When the reaction Mo((CH3)3CN)2Cl2* + BH2* → Mo((CH3)3CN)2Cl* + BH2Cl* on Mo(110) is calculated with harmonic transition-state theory on RPBE//rev-vdW-DF2, the common logarithm of the rate constant of the forward reaction in s⁻¹ per site, at 200 °C and unit coverages is -1.6, the common logarithm of the rate constant of the forward reaction in s⁻¹ per site, at 300 °C and unit coverages is 0.8, the common logarithm of the rate constant of the forward reaction in s⁻¹ per site, at 400 °C and unit coverages is 2.5 and the log10 of the site-normalized backward rate constant in s⁻¹ at unit coverages, 300 °C is 7.5.